Calculated properties

1. Ni$_5$AuAg$_2$ (space group #42): HISS (remark: doubtful) mean atomic volume 14.5 Å^3/atom
2. PdAuSn4 (space group P4/mmm): HSE06 formation energy -0.25 eV atom⁻¹
3. PSeCl (space group #11): LDA (remark: without LO-TO splitting) highest-frequency Γ mode without LO–TO splitting 392 cm-1
4. AgCuIn$_2$S$_4$ (space group #121): r²SCAN orientationally averaged effective hole mass (harmonic average) 0.228 m_0